RPBE run on diffusion of the pair of substitutional W and a vacancy on Al sites along the (112)[1-10] symmetric tilt grain boundary in θ-CuAl2 (remark: not checked against measurements; the defect's lowest form includes an antisite, and might come apart) finished: ΔE_seg (reference: same defect in bulk CuAl2, negative = segregation favored) = -1.27 eV